* Y4ThAs5 [I4/m]: r2SCAN meta-GGA resistivity at 300 K of a square wire 8 nm wide in r2SCAN 42.5 μΩ cm